Simulation summary

Sb2AlNAs2 (P-3m1) was studied in PET-OMAD-S (machine-learned potential), where its B0 equals 92 GPa. Within PET-MAD-S 1.6 (machine-learned potential), Mo3Ru3AgAl (No. 25) is found to have a B0 of 206 GPa. MnRu4Si3 (No. 139) was studied in PBEsol, where its B0 equals 271 GPa. Within PBEsol, TaAgCu4 (F-43m) (on the lattice of TaRhCu4) is found to have a B0 of 230 GPa. orthorhombic CaZrO3 was studied in PBEsol, where its B0 equals 161 GPa. When it is measured, the bulk modulus is 154 GPa (GdFeO3-type perovskite, isothermal, from high-pressure compression). Within PET-OMat-S (machine-learned potential), Fe2Hf3Si4 (No. 12) is found to have a B0 of 166 GPa. Hf2Co4MgZn (Amm2) was studied in PET-OMat-S (machine-learned potential), where its B0 equals 144 GPa. Rb2CaSe2O8 (No. 166) (on the lattice of Rb2PbSe2O8) was studied in PBEsol, where its B0 equals 31 GPa. Within CHGNet 0.3.0 (machine-learned potential), LaRuSbO6 (No. 149) is found to have a B0 of 122 GPa. Within r2SCAN, ScSb (No. 194) (started as wurtzite) is found to have a B0 of 54 GPa. Measurements on ScSb (Fm-3m) find a bulk modulus of 58 GPa. Within r2SCAN, L12 Cu3Al is found to have a B0 of 147 GPa. C18H12N2Se2 (No. 2) was studied in r2SCAN+D3(BJ) (remark: doubtful: it relaxed to a cell whose proportions differ from the given one's by over 8%), where its B0 equals 13 GPa. Within SevenNet-l3i5 (machine-learned potential), B4P3As (No. 38) (on the lattice of B4P3Sb) is found to have a B0 of 118 GPa. Within rev-vdW-DF2, LaZnGe (No. 194) is found to have a B0 of 72 GPa. Within PET-OMat-S (machine-learned potential), NiCoAl4 (P3m1) is found to have a B0 of 114 GPa. Within PET-OMAD-S+D3(BJ) (machine-learned potential), ZnBi2Te (No. 160) is found to have a B0 of 40 GPa. In2GaN3 (No. 71) was studied in PET-MAD-S 1.6 (machine-learned potential), where its B0 equals 202 GPa. Within PET-OMat-S (machine-learned potential), CaFeAuSi2 (No. 119) (remark: not the ground state) is found to have a B0 of 88 GPa. LiIn3P2Te2 (P-4m2) was studied in PBEsol, where its B0 equals 41 GPa. In3Al5PAs7 (No. 160) was studied in MACE-MPA-0 (machine-learned potential), where its B0 equals 69 GPa. Within r2SCAN, BeCd5S4Te2 (No. 156) is found to have a B0 of 55 GPa. Os9O10 (No. 2) was studied in MACE-MPA-0 (machine-learned potential), where its B0 equals 165 GPa. Within PET-OMat-S (machine-learned potential), MnCuSn (No. 62) is found to have a B0 of 72 GPa. Within rigid-ion Morse (force field), Ba2SrTi3O9 (Cm) (remark: doubtful) is found to have a B0 of 164 GPa.